DFT results

- Pb₃GeBr₆Cl₂ in C2/m, no. 12: HSE06 theoretical direct band gap 3.02 eV, theoretical energy gap including spin-orbit interaction 2.36 eV, theoretical direct gap E_g,dir with spin-orbit coupling included 2.49 eV
- NaErP₂S₆ in P-1, no. 2: r²SCAN n-type DOS effective mass 1.2 m0, CB effective density of states at 300 K 3.3e+19 cm^-3, CB1–CB2 separation 0.34 eV, effective mass of holes 2.1 m0, valence band DOS mass 4.2 m0, effective density of states for holes at T = 300 K 2.1e+20 cm^-3
- barium chromium oxide (Ba₃CrO₆) in Cmc2₁, no. 36: r2SCAN shifted to the HSE06 gap static refractive index n(0) 2.02, high-frequency dielectric constant 4.09, RI at 589 nm 2.61, long-wavelength refractive-index anisotropy 0.139, birefringence at 589 nm 0.449, E_onset (direct absorption, α = 1/μm) 2.08 eV
- intermetallic MgRuAl₄ in Pmma, no. 51: r²SCAN volume per atom 16.3 Å^3/atom